{"formula": "Cu2MnAlTe4", "sg": "I-42m", "xc": "r2SCAN+rVV10", "remark": "without LO-TO splitting", "maximum zone-center phonon frequency (no LO-TO splitting) [cm⁻¹]": 311}